r2SCAN gives the (13-2) face of PtCo (C2/m) a surface energy of 1.9 J/m².
r2SCAN+U+rVV10 gives the (20-1) face of Cu₂O (C2/m) a surface energy of 0.8 J/m².
r2SCAN gives the (0001) surface of Ba4CaMgH12 (P-3m1) a surface energy of 0.4 J/m².
r2SCAN gives the (001) face of Hf₃UC₄ (C2/m) a surface energy of 1.0 J/m².
r2SCAN gives the (112) surface of Co6GeSi (P4/mmm) a surface energy of 1.9 J/m².
r2SCAN gives the (111) face of Pd₅Ti₂ (C2/c) a surface energy of 1.9 J/m².
r2SCAN predicts that the (221) surface of Pb2TiO4 (P42/mbc) (remark: perhaps lowered by a distortion) has a surface energy of 0.5 J/m².
r2SCAN predicts that the (10-12) face of AlRu₁₁CrGe₁₁ (P3) has a surface energy of 1.8 J/m².